Computed values

* FeMnTi₂ (space group Fm3̄m, #225), neutral iron on the manganese site, supercell of 32 atoms: r²SCAN+rVV10 DOS near EF (about ±0.4 eV) 0.643 states/eV per atom, spin polarization near EF -58.89 %, total spin moment ms of the cell 3.969 μB, maximum local spin moment 0.902 μB
* Pt₃Mo₈W (space group P2/m, #10), neutral platinum on the molybdenum site (site 5 of 5), supercell of 24 atoms: r²SCAN+SOC DOS near EF (about ±0.4 eV) 0.744 states/eV per atom
* Cr₃Ti₃HfN₇ (space group I4mm, #107), substitutional oxygen on the nitrogen site (site 6 of 7), doped with 7.14% oxygen: PBEsol (remark: not the ground state) DOS near EF (about ±0.4 eV) 0.457 states/eV per atom, spin polarization near EF 11.50 %, total spin moment ms of the cell 13.93 μB, maximum local spin moment 2.365 μB
* Hf₃Si₂ (space group P4/mbm, #127): LDA DOS near EF (about ±0.4 eV) 0.677 states/eV per atom
* SnVHf₁₀Sb₄ (space group C2, #5), substitutional tantalum on the hafnium site (6-fold site), 1 out of 20: SCAN+rVV10 DOS near EF (about ±0.4 eV) 0.748 states/eV per atom
* Sr4MgZn3 (space group Pmm2), Zr substituting for Sr (next to 7 Zn), 1 in 16: optB88-vdW DOS near EF (about ±0.4 eV) 0.898 states/eV per atom
* Mo₃TiGe₇Si (space group Pm, #6), neutral germanium-site vacancy (next to 2 Ge, 2 Mo and 2 Ti), supercell of 24 atoms: PBEsol DOS near EF (about ±0.4 eV) 0.544 states/eV per atom
* RhV₇ (space group Im3̄m, #229), substitutional copper on the rhodium site, 1 out of 4: r²SCAN+rVV10+SOC DOS near EF (about ±0.4 eV) 1.224 states/eV per atom